Simulation summary

ZrSi on ZnTe(001)
functional: r²SCAN with HSE06 band edges
remark: this method failed a lab check: a barrier's change between two contacts on one III–V crystal; this method failed a lab check: a barrier's change between two nitrides or other such compounds on Si or Ge
electron Schottky barrier: 1.34 eV
hole Schottky barrier: 0.62 eV

Mo(111)/CaCd2As2(0001) interface
functional: r²SCAN+rVV10 with HSE06 band edges
remark: this method failed a lab check: a barrier's change between two metals on one substrate
electron Schottky barrier: 0.59 eV
hole Schottky barrier: 0.32 eV

LaSi2 on CdZnTe2(110)
functional: r²SCAN with HSE06 band edges
remark: this method failed a lab check: a barrier's change between two contacts on one III–V crystal; this method failed a lab check: a barrier's change between two nitrides or other such compounds on Si or Ge
electron Schottky barrier: 0.42 eV
hole Schottky barrier: 1.06 eV

Pmmn Ag3Sn(001) on I-42d CuBSe2(110)
functional: r²SCAN+rVV10 with HSE06 band edges
remark: this method failed a lab check: a barrier's change between two metals on one substrate
electron Schottky barrier: 1.52 eV
hole Schottky barrier: 0.82 eV

CrB(111)/Sc2Se3(001) interface
functional: r²SCAN+rVV10 with HSE06 band edges
remark: this method failed a lab check: a barrier's change between two metals on one substrate
electron Schottky barrier: 0.38 eV
hole Schottky barrier: 0.87 eV

AlN(0001)/VPt3 interface
functional: r²SCAN with HSE06 band edges
remark: this method failed its lab check
electron Schottky barrier: 3.57 eV
hole Schottky barrier: 2.04 eV

P63/mmc Ta4AlC3(0001) on P63/mmc WS2(0001)
functional: r²SCAN+rVV10 with HSE06 band edges
remark: this method failed a lab check: a barrier's change between two metals on one substrate
electron Schottky barrier: 0.53 eV
hole Schottky barrier: 0.97 eV

NdB6(111)/AlAsO4(0001) interface
functional: r²SCAN+rVV10 with HSE06 band edges
remark: this method failed a lab check: a barrier's change between two metals on one substrate; 4f levels left out
electron Schottky barrier: 0.64 eV
hole Schottky barrier: 5.59 eV